First-principles data

monoclinic SnPdS3 in C2/m, monoclinic; r2SCAN+rVV10; C46: 0.2 GPa
La2Cu3Au2 in C2/m; DFT (r2SCAN); C44: 28.2 GPa; C55: 17.7 GPa; C66: 25.5 GPa; C15: -4.0 GPa; C25: 0.8 GPa; C35: -7.9 GPa